DFT results

Bi at the coincidence-site interface formed by Cu(111) and wurtzite-type AlN(0001) with Al termination, 1 solute per 0.72 nm², 13:9 surface unit cell match, twist angle 13.9°, AlN strain -2.2% and -2.2%
functional: RPBE
remark: the same calculation in r2SCAN missed its lab check; an idealized interface, with no sites tried inside the AlN; the conductor would break within itself first; includes a transfer of charge that parted faces wouldn't have
Rice-Wang strengthening energy per solute atom (positive = strengthening, negative = embrittling), solute remaining on the AlN surface: -3.03 eV

Ag at the fcc Ir Σ7 (321)[-111] symmetric tilt GB, one solute per 0.83 nm² of boundary area
functional: RPBE
remark: only its sign in r2SCAN was checked against measurements
Rice-Wang strengthening energy per solute atom (positive = strengthening, negative = embrittling), solute in its most stable site on either fracture surface: -1.90 eV